r2SCAN+U predicts that orthorhombic CuTa₂O₆ (copper tantalum oxide) (Immm) has a ΔEf of -2.65 eV per atom. r²SCAN predicts that orthorhombic Mo-Ru compound MoRu (Cmmm) has a ΔEf of 0.01 eV per atom. r²SCAN gives orthorhombic Ti-V-Zn compound Ti₄VZn₅ (Pmmm) a ΔEf of -0.21 eV per atom. r²SCAN gives Mg2Rh (P-62m) a ΔEf of -0.38 eV per atom. r²SCAN gives orthorhombic Sr₂Ni₅Ge₄ (strontium nickel germanide) (Fmmm) a ΔEf of -0.42 eV per atom. r²SCAN gives tetragonal Ni-Ga-Sn compound Ni₁₄GaSn (P4/mmm) a ΔEf of -0.06 eV per atom. r²SCAN predicts that rhombohedral Sr₆Ga₅N (strontium gallium nitride) (R3̄c) has a ΔEf of -0.59 eV per atom. r²SCAN gives monoclinic Y₄PdSeS₂ (P2/m) a ΔEf of -1.83 eV per atom.